Simulation summary

With LDA, we obtain for neutral antisite silicon on the nickel sublattice (next to 1 Si and 7 V) in V₃CoNi₂Si₃ [P3m1] (36-atom cell) a density of states within about 0.4 eV of the Fermi level of 0.758 states/eV per atom.
Calculations on ZrTa₂C₃ [C2/c] with TM (remark: doubtful: it includes the strain energy of another functional's geometry) yield an energy of formation of -0.82 eV per atom.